DFT results

Formula, System, Theory, Remark, Result
thermal ALD of Mo on Mo(110) using MoO2F2 and H2, "doses: 10 Pa for 2 s then 100 Pa for 10 s, with 5 s purges", a mean-field microkinetic model on optB88-vdW//rev-vdW-DF2 (worse than guessing on published processes), "this model missed its lab check; saturation is unsure, as dense layers rebuild the surface; no growth of Mo; that may be false, as this functional puts deposition too far uphill", net growth per cycle (GPC) of Mo at 100 °C 0.00 atoms/nm²; net growth per cycle (GPC) of Mo at 200 °C 0.00 atoms/nm²
MoO2Br2/Si2H6 thermal ALD of Mo3Si (MoO2Br2 dosed first) on Si-terminated Mo3Si(110), "doses: 10 Pa for 2 s then 100 Pa for 10 s, with 5 s purges", a mean-field microkinetic model on optB88-vdW//rev-vdW-DF2 (worse than guessing on published processes), "this model missed its lab check; some by-products' volatility is assumed; saturation is unsure, as dense layers rebuild the surface; no growth of Mo3Si, with solid SiO2 favoured; that may be false, as this functional puts deposition too far uphill; not yet steady", net growth per cycle (GPC) of Mo at 100 °C 0.0056 atoms/nm²; net growth per cycle (GPC) of Si at 100 °C 0.011 atoms/nm²
"thermal ALD of MoSi2 on Si-terminated tetragonal MoSi2(112) from Mo((CH3)3CN)2(N(CH3)2)2, then SiHCl3, then H2", "doses: 10 Pa for 2 s then 100 Pa for 10 s then 100 Pa for 10 s, with 5 s purges", a mean-field microkinetic model on optB88-vdW//rev-vdW-DF2 (worse than guessing on published processes), "this model missed its lab check; growth from the precursor alone may be false; the model has no sink for the precursor's carbon, so any that stays limits growth; some by-products' volatility is assumed; saturation is unsure, as dense layers rebuild the surface; no growth of MoSi2, with solid Si3N4 favoured; that may be false, as this functional puts deposition too far uphill", net growth per cycle (GPC) of Mo at 100 °C 0.00 atoms/nm²; net growth per cycle (GPC) of Si at 100 °C 0.00 atoms/nm²; net growth per cycle (GPC) of Mo at 200 °C 0.00 atoms/nm²; net growth per cycle (GPC) of Si at 200 °C 0.00 atoms/nm²; net growth per cycle (GPC) of Mo at 400 °C 0.0053 atoms/nm²; net growth per cycle (GPC) of Si at 400 °C 0.011 atoms/nm²